Calculated properties

* free-standing (110) slab of tetragonal (P42/nmc) Hf₀.₅Zr₀.₅O₂ with 6 cation layers, Miller indices referred to a 3.6 × 3.6 × 5.2 Å cell, alternating Hf and Zr planes, under -1.5% biaxial strain, clean surfaces: r2SCAN+rVV10 (remark: not checked against measurements; it may have no barrier to the lower form; only metastable) cation layer 1–2 spacing (surface layer = 1, avg. of both sides) 2.616 Å, cation layer 2–3 spacing (surface layer = 1, avg. of both sides) 2.572 Å, cation layer 3–4 spacing (surface layer = 1, avg. of both sides) 2.561 Å
* gas-phase reaction SnCl3(NHEt) → SnHCl3 + HN=CHMe: ωB97M-V//PBE0-D3(BJ) (remark: not checked against measurements) enthalpy of activation at 298 K (one step) 226.0 kJ mol⁻¹, single-step Gibbs free energy barrier at 298 K and 1 bar 227 kJ mol⁻¹, single-step Gibbs free energy barrier at 500 K and 1 bar 228 kJ mol⁻¹, single-step Gibbs free energy barrier at 700 K and 1 bar 228 kJ mol⁻¹